Task: estimate the r²SCAN+SOC result for an orthorhombic Rb₂PdF₃Cl(110) slab (Amm2, orthorhombic) (film thickness 8.9 Å).
Answer: ionization energy 4.88 eV

Q: What does r²SCAN+D4 give for the (110) surface of AgIn2SbTe2 (Cmc21) (13.7 Å film)?
A: The ionization energy is 4.65 eV.

Task: estimate the r²SCAN result for an orthorhombic In₂PAs(100) slab (Pmn2₁, orthorhombic) (film thickness 10.6 Å).
Answer: ionization energy 5.23 eV

Task: estimate the HSE result for the (100) surface of Cu2GeS3 (Cmc21) (11.0 Å film).
Answer: ionization energy 5.74 eV